DFT results

AgCu4Zn8 (C2/m, no. 12), Au atom occupying a Zn lattice site (AuZn) (12-fold site), substitution level 1/16 by DFT (r2SCAN) -> mean density of states in a window of roughly ±0.4 eV centred on EF 0.230 states/eV per atom
Cd3SnSe4 (P4/mmm, no. 123), neutral Se vacancy (VSe) (next to 2 Cd and 4 Sn), 32-site supercell by DFT (r2SCAN) -> avg. 1NN radial relaxation around the defect (+ outward, − inward) -0.157 Å, maximum host-atom displacement 0.817 Å
La5NS4 (R-3m, no. 166), (11-20) face, t_film = 6.0 Å by DFT (PBEsol) -> work function Φ 2.35 eV
YCo2Si2 (I4/mmm, no. 139) by SCAN -> mean density of states in a window of roughly ±0.4 eV centred on EF 0.500 states/eV per atom
Tl2Pd3Se4 (Fmmm, no. 69), (110) face, t_film = 10.8 Å by DFT (LDA) -> theoretical energy gap 0.17 eV
Li8N2Te (I41md, no. 109) by vdW-DF-cx -> theoretical maximum gap around the Fermi energy 2.482 eV, theoretical energy separation between the highest filled and lowest empty states 2.482 eV
radium telluride (Fm-3m, no. 225) by DFT (r2SCAN) -> volume 47.9 Å³/atom
Fe4PdPt4 (I4/mmm, no. 139) by DFT (PBEsol) -> mean density of states in a window of roughly ±0.4 eV centred on EF 1.007 states/eV per atom, DOS spin polarization near EF -40.97 %, largest local spin magnetic moment μ_spin 2.900 Bohr magnetons, mixing energy relative to Fe4Pd5 and Fe4Pt5 in the I4/mmm structure -3.428 meV/atom
Sn3GeO5 (P21, no. 4), neutral Sn vacancy (VSn) (site 2 of 3), 36-site supercell by DFT (PBEsol) (remark: doubtful) -> theoretical maximum gap around the Fermi energy 0.961 eV
NbW3Se6Te2 (Pm, no. 6), Mo atom occupying a W lattice site (MoW) (site 1 of 3), substitution level 1/6 by optB88-vdW (remark: doubtful: it includes the strain energy of another functional's geometry) -> substitution energy E_sub -0.40 eV
Ti2SiMoC4 (P3m1, no. 156), Sb atom occupying a Si lattice site (SbSi) (site 1 of 2), substitution level 1/6 by DFT (r2SCAN) -> unit-cell edge length a 3.248 Å, unit-cell edge length c 21.93 Å, average bond length at the dopant site (4 nearest neighbors) 2.167 Å, volume change per atom 1.609 %
Nb2Pd (I4/mcm, no. 140), (100) face, t_film = 12.6 Å by DFT (PBEsol) -> work function Φ 4.22 eV